| Compound | Symmetry | Method | Remark | Result |
|---|---|---|---|---|
| Be2Cd3Se4Te | Imm2 | DFT (LDA) | - | calculated direct gap Eg,dir 0.678 eV |
| SnSr2Te3 | P-3m1 | MACE-MPA-0 (machine-learned potential) | without LO-TO splitting | top zone-centre optical mode 150 cm^-1 |
| Al5CoNi2 | Imm2 | BEEF-vdW | - | atomic volume 13.0 Å^3/atom |
| Ba3RuFe2Se9 | P-3m1 | OFR2 | - | magnetization M 0.66 μB per atom |